Simulation summary

r2SCAN meta-GGA run on Pb6 S8 Se1 Sn6 Te3 (space group Cm, #8) (remark: doubtful: it includes the strain energy of another functional's geometry) finished: enthalpy of mixing ΔH_mix from the P3m1 end members Pb3Sn3S4Se2 and Pb3Sn3S4Te2 = 3.645 meV per atom